Simulation summary

compound	symmetry	case	theory	remark	result
Ag7Sn	#225	neutral v_Ag defect (next to 10 Ag and 2 Sn), 32-atom simulation cell	r2SCAN+SOC	-	density of states within about 0.4 eV of the Fermi level 0.280 states/eV per atom
Ag3In2GaSe6	#5	neutral v_Se defect (site 4 of 6), 24-atom simulation cell, with respect to the elemental phases	DFT-r2SCAN	-	formation energy 2.4 eV
Ba5As2	#15	-	MS1	-	density of states within about 0.4 eV of the Fermi level 0.828 states/eV per atom
WMo2Se3Te3	#8	2D sheet, 1 ML	MS0	doubtful	electron affinity 3.5 eV
Zn2HgS3	#36	-	r2SCAN+D3(BJ)-ATM+SOC	-	mean electron effective mass 0.16 electron masses
TlPO3	P21/c	-	DFT-PBEsol	-	calculated smallest direct gap 3.968 eV
KC2N2I	#12	-	PET-MAD-S 1.6 (machine-learned potential)	-	volume 25 Å³ per atom
HgZnSe2	-	thin film exposing the (100) face, approximately 11 Å in thickness, {10-10}-oriented with respect to the parent hexagonal axes	DFT-r2SCAN	-	ionization potential 5.7 eV